Simulation summary

Ag$_{2}$SeBr$_{6}$ (Fm-3m, cubic) was studied in DFT (PBEsol), where its volume equals 26.9 Å³/atom. Within rev-vdW-DF2, WMo$_{3}$Te$_{8}$ (Pmm2, orthorhombic) (-2% [001] uniaxial strain) is found to have a volume of 25.1 Å³/atom. Within PBE+D3(BJ), In₈TeSSe₆ (Cm, #8) (-0.8% (100) biaxial strain) is found to have a volume of 29.4 Å³/atom. Ga$_{2}$AlN$_{3}$ (Imm2, orthorhombic) (uniaxially strained by +2% along [010], zero transverse strain) was studied in r²SCAN+rVV10+SOC, where its electron effective mass equals 0.22 m_e.